According to GGA-PBEsol, the tetragonal Cu<sub>9</sub>Ag(101) surface (#123) (t<sub>film</sub> = 10.2 Å) has a density of states within about 0.2 eV of the Fermi level of 0.328 states/eV per atom.

At the vdW-DF3-opt2 level, the orthorhombic ZnTi<sub>2</sub>O(110) surface (#63) (t<sub>film</sub> = 8.7 Å) (remark: doubtful: it includes the strain energy of another functional's geometry) shows a surface energy of 1.95 J/m2.

At the r2SCAN+rVV10+SOC level, monoclinic Sc<sub>4</sub>GeS<sub>2</sub> (#11) shows a density of states within about 0.4 eV of the Fermi level of 0.591 states/eV per atom.

At the r²SCAN level, the V<sub>Pd</sub><sup>0</sup> defect (next to 6 Nb and 6 Pd) in tetragonal Pd<sub>5</sub>Nb<sub>4</sub> (#139) (27-atom host supercell) shows a density of states within about 0.4 eV of the Fermi level of 0.781 states/eV per atom.

According to HSE, the Cu<sub>Ag</sub> defect in cubic InAgIrMg (#216) (on 1 of 8 sublattice sites) has a density of states within about 0.4 eV of the Fermi level of 0.329 states/eV per atom.

At the rVV10 level, monoclinic Mo<sub>3</sub>Ta<sub>2</sub>S<sub>10</sub> (#8) shows a density of states within about 0.4 eV of the Fermi level of 0.385 states/eV per atom, a shear modulus (Hill average) of 34.00 GPa, a Young's modulus (Hill average) of 84.96 GPa and a Poisson's ratio (Hill average) of 0.249.

According to GGA-PBEsol, a (100) film of ZrIn3 (about 11 Å thick, with Mg for the outermost In) has a density of states within about 0.2 eV of the Fermi level of 0.894 states/eV per atom.

According to LDA, triclinic Pt<sub>2</sub>MoSe<sub>4</sub>STe (#1) (remark: doubtful: it includes the strain energy of another functional's geometry) has an energy of mixing from MoPt2Se5Te and MoPt2S5Te in the Cm structure of -3.341 meV/atom.